DFT results

compound  symmetry  case  theory  remark  result
Ir(EtCp)(cod) adsorbed on Si-terminated IrSi(011) (axes b < a < c)  -  cod: 1,5-cyclooctadiene  optB88-vdW//rev-vdW-DF2  the same calculation in rev-vdW-DF2 missed its lab check  adsorption energy (negative values indicate binding) -1.50 eV; formation energy, ΔE_form, using solid Ir, CH₄ gas and H₂ gas as references 13.87 eV
the reaction Ru(chd)* → Ru* + chd* on Ru(0001)  -  chd: 1,3-cyclohexadiene  harmonic transition-state theory on rev-vdW-DF2  this method missed its lab check on barriers  log10(k1/s⁻¹), forward step, T = 200 °C 7.8; log10(k1/s⁻¹), forward step, T = 300 °C 8.5; log10(k1/s⁻¹), forward step, T = 400 °C 9.0; log10 of the site-normalized backward rate constant in s⁻¹ at unit coverages, 300 °C 7.4
gallium(III) nitride  P6₃mc  Ga-site Ti at the (112̄0) prism-plane stacking fault, R = 1/2[11̄01], q = +1  PBEsol on r2SCAN geometries  not checked against measurements  E_seg at the site nearest the fault plane, negative for binding -0.107 eV; ΔE_seg (most favorable site near the fault, negative = segregation favored) -0.100 eV
orthorhombic Pca2_1 Hf₀.₅Zr₀.₅O₂ doped with Ge on 6.25% of the cation sites, with uncompensated vacancies on 1.56% of the O sites  -  stress-free, one Hf₁₅Zr₁₅Ge₂O₆₃ SQS, monodomain, 1 = long axis, 3 = polarization direction with fluorite as the nonpolar reference  HSE06  not checked against measurements  piezoelectric constant e33 -1.43 C/m2; piezoelectric constant e31 -1.96 C/m2; piezoelectric constant e32 -1.51 C/m2; piezoelectric constant e15 -0.49 C/m2; piezoelectric constant e24 0.66 C/m2
monoclinic ZrO2  P21/c  N on O's site next to a vacancy of O, charge 0, spin 1/2, on the O site with 4 Zr at a mean 2.21 Å and the O site with 3 Zr at a mean 2.09 Å, about C1 symmetry, nucleus: Zr with 6 O at 2.08 to 2.28 Å and 1 N at 2.21 Å, 6.23 Å from the atom with the most spin  HSE06  not checked against measurements  CQ(⁹¹Zr) -29.0 MHz; EFG asymmetry parameter η 0.25
NMe3 adsorbed on amorphous SiO2 with 4.1 F per nm²  -  adsorbed without dissociation, 0.69/nm²  RPBE-D3//r2SCAN+rVV10  not checked against measurements; one small patch, and a learned potential made the glass; the surface is metastable, as it has a lower form  E_ads (negative for stable adsorption) -0.42 eV
gas-phase dissociation Si(CH2tBu)Cl3⁻ → SiCl3⁻ + CH2tBu  -  -  ωB97M-V//ωB97X-D3(BJ)  not checked against measurements  dissociation energy at 0 K 1.19 eV
isolated Hf atom on free-standing monolayer 1H-MoS₂ containing a tilt grain boundary of misorientation angle 21.8° made of 5- and 7-membered rings with Mo-Mo homoelemental bonds  -  -  HSE06+rVV10 on r2SCAN+rVV10 geometries  the same calculation in r2SCAN+rVV10 missed its lab check  binding energy at the most stable site, relative to the free atom (positive = bound) 7.43 eV; energy of the transition state for crossing the sheet, with the free atom as zero -6.09 eV; lowest-energy-site energy with respect to an adatom on the pristine monolayer -4.80 eV; transition-state energy of through-layer migration, adatom on the pristine layer as reference -3.46 eV
gaseous AlH2F  -  name: fluorodihydridoaluminium  ωB97M-V//ωB97X-D3(BJ)  -  aluminum 3p content of the orbital containing the added electron in the relaxed negative ion 66 %; aluminum 3s content of the orbital containing the added electron in the relaxed negative ion 16 %; hydrogen 1s content of the orbital containing the added electron in the relaxed negative ion 7 %; excess-electron orbital weight outside the occupied free-atom shells (relaxed anion) 7 %; RMS radius of the excess-electron orbital in the relaxed anion 2.2 Å
tetragonal (P42/nmc) HfO2 with Sc on 6.25% of the cation sites and compensating vacancies on 1.56% of the O sites  -  clamped to the polar phase's (111) plane at -2% biaxial strain, in its own lowest orientation, one quasi-random Hf30Sc2O63 cell  r2SCAN+rVV10  the tetragonal cell is distorted, and is tetragonal only on average  V/N_cation 33.07 Å³; in-plane film stress, averaged over the two in-plane directions (tensile > 0) -0.4 GPa
arsenic(III) selenide  C2/m  chromium interstitial  HSE06  a lower state may be missing; this method missed its lab check  lowest value of q among the stable charge states 0.00 e
gas-phase reaction Si(CH3)3(OCH3) + Si(NH2)4 → Si(CH3)3(NH2) + Si(NH2)3(OCH3)  -  second reactant: a molecular model of an amino group; surface modeled: silicon nitride  ωB97M-V//ωB97X-D3(BJ)  not checked against measurements  enthalpy change of the reaction at 298 K 2.9 kJ/mol; reaction free energy ΔG at 100 °C and 1 bar -7.7 kJ/mol; reaction free energy ΔG at 200 °C and 1 bar -10.5 kJ/mol; reaction free energy ΔG at 300 °C and 1 bar -13.3 kJ/mol; reaction free energy ΔG at 400 °C and 1 bar -16.1 kJ/mol
aqueous oxidation of the Si-Si bond of SiH2-SiH2 in the ring SiH2(SiH2)3 (a cluster model of amorphous silicon) by peracetic acid  -  1 M etchant, +3 explicit H2O, multi-step oxidation  ωB97M-V/C-PCM//B3LYP-D4  this method missed its lab check; in ωB97M-V/SMD it lies below a neighboring minimum, so is no barrier from that side  free energy of TS1 with respect to the isolated reactants at 25 °C (Si–O formation with 2 H transfers) 85.2 kJ/mol
clean Ge(001)-(2×1) with a top layer of Si  -  reaction AsH3(g) → AsH2* + H* (dissociative adsorption) at the two atoms of one dimer (bare Si and bare Si), A = 2.56 nm² per surface cell  transition-state theory on r2SCAN+rVV10  this method missed its lab check on barriers  log k (base 10, s⁻¹) referenced to the adsorbed state, T = 300 °C 8.7; log k (base 10, s⁻¹) referenced to the adsorbed state, T = 400 °C 9.3; log k (base 10, s⁻¹) referenced to the adsorbed state, T = 500 °C 9.7
a-InGaZnO (In:Ga:Zn = 2:1:1)  -  O atom (bonded to 3 In; 2.94 Å from the defect) at an O vacancy holding two H (charge +2; as one H on metal and a hydroxyl; the missing O was bonded to 3 In; nearest metals In at 1.9 Å, In at 2.1 Å, In at 2.3 Å, In at 3.1 Å and Ga at 3.3 Å)  r2SCAN  such values missed their lab check; a learned potential made the glass  oxygen-17 quadrupolar coupling C_Q 5.38 MHz; EFG asymmetry parameter η 0.40
Ga₂O₃ in the amorphous state  -  Ga atom (neighbours O at 1.87, 1.88 and 1.97 Å; H at 1.57 Å; nearest metal Ga at 3.07 Å; 1.57 Å from the defect) at interstitial H (charge -1; as H on metal; nearest metals Ga at 1.6 Å, Ga at 2.2 Å, Ga at 2.5 Å, Ga at 2.6 Å and Ga at 3.2 Å)  LAK on r2SCAN geometries  such values missed their lab check; a learned potential made the glass; usually not the lowest form at this charge; includes a lasting rearrangement of the glass  gallium-71 quadrupolar coupling C_Q 24.8 MHz; EFG asymmetry parameter η 0.06